DFT results

DFT-r2SCAN run on TiIrP (titanium iridium phosphide) (space group Pnma), (001)-oriented surface, terminated by Ti over P finished: displacement of surface titanium atoms away from the middle of the slab = -0.15 Å
DFT-r2SCAN run on Ni2CuAl3 (space group P4/mmm), (100) surface, ending in half a plane of Ni2Cu over 3 Al finished: displacement of surface nickel atoms away from the middle of the slab = -0.18 Å, displacement of surface copper atoms away from the middle of the slab = -0.14 Å
DFT-r2SCAN run on SrNi₂Ge (strontium nickel germanide) (space group P6₃/mmc), (0001)-oriented surface, terminated by half a layer of Sr over Ni finished: displacement of surface strontium atoms away from the middle of the slab = -0.27 Å
r2SCAN+rVV10 run on CuMnTe₄ (copper manganese telluride) (space group P2/m), (001)-oriented surface, terminated by half a layer of Cu over Te finished: displacement of surface copper atoms away from the middle of the slab = -2.09 Å